Simulation summary

| Compound | Space group | System | Theory | Remark | Result | measured |
|---|---|---|---|---|---|---|
| Fe$_{4}$HfSi$_{3}$ | P4/mmm | -2% (001) biaxial strain | DFT-r2SCAN | - | atomic volume 11.1 Å³ per atom | - |
| Sc3NbN4 | Cmmm | - | optB86b-vdW | - | DOS within ~0.2 eV of E$_{F}$ 0.251 states/eV per atom | - |
| Ti$_{3}$C$_{2}$ | R$\bar{3}$c | at the lattice parameters of Mo$_{3}$C$_{2}$ | DFT-PBEsol | - | e-ph resistivity at 300 K (I ∥ ab) 38.26 μΩ-cm; c-axis ρ$_{e}$-ph at 300 K 78.38 μΩ-cm; dimensionless electron–phonon coupling λ$_{el}$-ph 0.390; mean free path of electrons at 300 K 3.724 nm | - |
| Ba$_{2}$ScBiO$_{6}$ | R$\bar{3}$ | +2% (0001) biaxial strain | DFT-HSE06 | - | atomic volume 15.0 Å³ per atom | - |
| PbB2ZrS6 | R-3 | - | SevenNet-l3i5 (machine-learned potential) | - | C$_{44}$ 14.12 GPa; highest Γ-point phonon frequency of the simulation cell 834.0 1/cm; ν$_{VRH}$ 0.325; longitudinal sound speed in the polycrystalline material 4.186 km s⁻¹; polycrystalline shear wave velocity 2.131 km s⁻¹; elastic-constant Debye temperature T$_{D}$ 251.3 K | - |
| CdSn$_{2}$ZnTe$_{4}$ | C2/m | - | PET-MAD-S 1.6 (machine-learned potential) | - | formation enthalpy -0.30 eV per atom | - |
| AlN | F-43m | +1.12% shear strain between [110] and [001] | GW (G0W0@r²SCAN) | - | calculated band gap E$_{g}$ 4.98 eV | unstrained AlN (zinc blende, F-43m): band gap = 5.34 eV (indirect) |
| TaVMoRu | P4mm | +1.5% (100) biaxial strain | DFT-PBEsol | - | DOS within ~0.2 eV of E$_{F}$ 0.490 states/eV per atom; ⟨v$_{F}$⟩ 3.567 10⁵ m/s; ΔE vs. the undeformed cell 10.18 meV/atom; average in-plane normal stress (+ tensile, − compressive) 7.197 GPa | - |
| fluorite-type platinum dialuminide | - | ε_[111] = -2.4%, uniaxial | DFT-HSE06 | without LO-TO splitting | maximum zone-center phonon frequency (no LO-TO splitting) 303 1/cm | - |
| GaAl$_{2}$PAs$_{2}$ | I$\bar{4}$m2 | +2.4% (001) biaxial strain | DFT-PBEsol | - | calculated lowest direct bandgap 1.054 eV | - |
| MgZn$_{5}$ | R32 | - | rev-vdW-DF2 | - | atomic volume 15.7 Å³ per atom | - |
| ScZn$_{2}$ | P6/mmm | - | PET-MAD-S 1.6 (machine-learned potential) | - | formation enthalpy -0.43 eV per atom | - |
| alpha-Sn | Fd-3m | at 2 GPa | DFT-HSE06 | - | DOS within ~0.2 eV of E$_{F}$ 0.007 states/eV per atom | - |
| Be$_{2}$Sn$_{2}$P$_{3}$As | C2 | +2.4% (001) biaxial strain, out-of-plane dimension fixed | DFT-r2SCAN | doubtful | ε$_{s}$ 12.5 | - |
| CaMg | Pm$\bar{3}$m | - | DFT-PBEsol | - | bulk resistivity at room temperature 9.2 μΩ-cm | - |
| SrHfN$_{2}$ | P4/nmm | at the lattice parameters of SrTiN$_{2}$ | ωB97X | - | calculated band gap E$_{g}$ 7.00 eV | - |
| InAl3B2Sb6 | P3m1 | - | DFT-r2SCAN | - | formation enthalpy 0.13 eV per atom | - |
| CdHg$_{4}$SeTe$_{4}$ | R3m | - | GAM | - | formation enthalpy -0.12 eV per atom | - |
| Ir$_{2}$Cu$_{3}$Al$_{3}$ | P$\bar{6}$2m | - | SevenNet-l3i5 (machine-learned potential) | - | formation enthalpy -0.45 eV per atom | - |
| MgPb$_{3}$Se$_{3}$Te | R3m | - | MACE-MPA-0 (machine-learned potential) | without LO-TO splitting | maximum zone-center phonon frequency (no LO-TO splitting) 242 1/cm | - |
| RbNa$_{2}$H$_{3}$ | Immm | ε_[001] = +0.75%, uniaxial | DFT-HSE06 | - | calculated band gap E$_{g}$ 4.05 eV | - |
| PtPdNi$_{2}$Si$_{2}$ | P4mm | - | rev-vdW-DF2 | - | atomic volume 12.8 Å³ per atom | - |
| Hf$_{4}$C | Pm$\bar{3}$m | - | DFT (LDA) | - | formation enthalpy -0.28 eV per atom | - |
| PbSnSSe | C2/m | - | DFT-r2SCAN | - | formation enthalpy -0.54 eV per atom | - |